DFT results

Compound	System	Functional	Remark	r(Hf_attacked–O_leaving) [Å]	Hf–F distance (attacked atom to the molecule's F) [Å]	Distance between the F of the molecule and the transferred H [Å]	Leaving O–transferred H separation [Å]
amorphous La2Hf2O7	reaction Hf-O + HF → Hf-F + H-O of one molecule with one Hf-O bond, at one 2.3 Å bond picked as typical, with the attacked Hf bonded to 7 O, and the leaving O to 3 Hf and 2 La at angles of 80°, 93°, 99° and 159° to the bond, in the product	r2SCAN+rVV10	a learned potential made the glass; other bonds change too; the molecule falls apart with no barrier; the attacked bond doesn't fully break	2.29	2.35	1.72	0.98